Simulation summary

Cs2TeCl4Br2 (space group I4/mmm), (100) surface, 7.5 Å film by PBEsol+D3(BJ) (remark: doubtful: it includes the strain energy of another functional's geometry) -> surface formation energy 0.21 J/m2
(001)-oriented Hf4NbN5 surface (space group I4/m, no. 87), thickness t = 4.5 Å by SevenNet-l3i5 (machine-learned potential) -> surface formation energy 1.36 J/m2